DFT results

formula	space group	method	remark	computed band gap [eV]
GeSiP2O	Cc	AM05	-	1.06
Pb2OS	P-4m2	DFT-LDA	doubtful: the gap is so narrow that the bands may be crossed or inverted	0.08